Simulation summary

1. In2MgSeS3 (space group #1), +1.2% uniaxial strain along [100]: PBEsol (remark: without LO-TO splitting) ω_max(Γ) 340 cm^-1
2. Ta2SrO6 (space group #12): PBEsol (remark: without LO-TO splitting) ω_max(Γ) 843 cm^-1
3. ordered LiCaAs0.5P0.5 (space group #115): r²SCAN+D3(BJ) (remark: doubtful) m_h* (harmonic average over directions) 2.056 mₑ
4. CsZnTlF4 (space group I4mm), +3% uniaxial strain along [001], other dimensions held: HISS+SOC calculated bandgap 5.71 eV
5. Al4SnSiSe2 (space group I-4): r²SCAN+D3(BJ) static dielectric constant 12.7
6. ordered AlAs0.25Sb0.75 (space group #115): SCAN0 calculated bandgap 2.25 eV
7. SnSr2Se3 (space group #164): GLLB-SC m_h* (harmonic average over directions) 0.634 mₑ
8. ordered Mg0.5Cd0.25Zn0.25O (space group #115): optPBE-vdW (remark: doubtful) m_h* (harmonic average over directions) 0.749 mₑ
9. Ga2Al5As5Bi2 (space group #160): r2SCAN density of electronic states g(E) within roughly 0.4 eV on either side of the Fermi level 0.067 states/eV per atom
10. ordered InAs0.8Sb0.2 (space group #160): HSE06 volume per atom 29.8 Å³/atom
11. SnMnNa2Br6 (space group #146): r2SCAN enthalpy of formation -1.42 eV atom⁻¹
12. CdRh2In (space group Fm-3m): r²SCAN+rVV10 density of electronic states g(E) within roughly 0.4 eV on either side of the Fermi level 0.357 states/eV per atom